Calculated properties

TiMnAs (titanium manganese arsenide) (space group P-62m); PET-OMat-S (machine-learned potential); volume per atom 14.1 Å³/atom